First-principles data

Nb(110) with 0.8 Cl per nm² on its terrace, etch step *NbCl + *Cl → NbCl2(g) (the Nb is an adatom, and takes Cl from the terrace), 1.23 nm² cell; rev-vdW-DF2//r2SCAN+rVV10 (remark: not checked against measurements; its electronic state is in doubt); energy barrier 0.43 eV; reverse activation barrier relative to the adsorbed products 0.37 eV
amorphous Si:H at 10 at.% H concentration (cell composition H₁₂Si₁₀₈), reaction Si-H + HF → Si-F + H2 of one molecule with one Si-H bond, averaged over 3 representative bonds; r2SCAN on r2SCAN+rVV10 geometries (remark: barely checked against measurements; a learned potential made the glass; probably about 0.2 eV too low, to judge by coupled cluster on molecules); barrier height from the molecule's lowest-energy configuration adjacent to the bond 1.39 eV
bare Cu(111), reaction SiH3(NiPr2) → C6H16NSi* + H* (by C-H scission; SiH3(NiPr2) = (diisopropylamino)silane), 0.88 nm² cell; optB88-vdW//r2SCAN+rVV10 (remark: r2SCAN+rVV10 missed its lab check on barriers); energy barrier with respect to the adsorbed state 1.14 eV; energy of the transition state with respect to the separated reactants 0.43 eV
Si(001)-2×1 with Cl termination, reaction GeCl2(g) + Cl* → GeCl3* (insertion in a surface bond) at a surface Si atom, slab area 2.36 nm² per cell; HSE06-D3(BJ)//r2SCAN+rVV10 with a ωB97M-V cluster correction (remark: not checked against measurements); ΔE‡ relative to the adsorbed reactants 1.11 eV; barrier height measured from the separated reactants 0.71 eV; ΔE‡_rev 0.96 eV; overall energy barrier (largest rise from any state to a subsequent one) 1.11 eV
otherwise H-covered Si(001)-2×1, with its top two layers of Ge, reaction Cl* + H* → HCl(g) (recombinative desorption; both atoms leave one Ge atom) with both atoms from the first of two neighbouring top atoms that aren't dimerised (GeH-Cl and GeH-H), 2.36 nm² cell; rev-vdW-DF2//r2SCAN+rVV10 (remark: r2SCAN+rVV10 missed its lab check on barriers); activation energy Ea 1.59 eV; Ea,rev (from adsorbed products) 0.67 eV
amorphous HfO₂ with 6.7×10¹⁴ F atoms/cm², etch step *HfF5 + *O + HF(g) + H2O(g) → *HfF5-F + *O-H + H2O(g) (HF splitting its H-F bond over HfF5 and O, with H2O as the proton's relay), at a site where one Hf atom starts bonded to F at 1.89, F at 2.06, F at 2.09, F at 2.15, F at 2.16, O at 1.96 Å, 1.19 nm² cell; ωB97M-V//r2SCAN+rVV10 (remark: not checked against measurements; a barrierless path may exist; a higher saddle may lie on the way; a lower path may exist; one patch of a glass that a learned potential made; one site of one small amorphous model; the saddle may be that of another motion; the surface is metastable, as it has a lower form); reaction barrier with respect to the adsorbed reactant 0.80 eV; ETS − E_separated reactants -1.10 eV; reverse activation barrier relative to the adsorbed products 0.38 eV
single-silanol-terminated (101) surface of α-cristobalite SiO₂ with a hydroxyl density of 4.9 nm⁻², etch step (*O)3TiF + HF(g) + H2O(g) → (*O)2TiF2···*OH + H2O(g) (HF adding across the Ti-O back bond, with H2O as the proton's relay; Ti in place of the reacting Si atom), supercell cross-section 1.63 nm²; HSE06-D3(BJ)//r2SCAN+rVV10 with a CCSD(T) cluster correction (remark: r2SCAN+rVV10 missed its lab check on barriers; a lower adsorbed state, with the proton already passed, may exist); reaction barrier measured from the adsorbed initial state 0.28 eV
clean strained-Si (001) surface (2×1, −3.0% in-plane strain), reaction Ga (adatom) + Si (top layer) → Ga (top layer) + Si (adatom) (an adatom's exchange into the top layer), periodic surface cell, 2.22 nm²; r2SCAN+rVV10 (remark: not checked against measurements; a bare dimer is flat rather than buckled in some state; a structure isn't fully relaxed); activation energy Ea 1.31 eV; backward reaction barrier 0.65 eV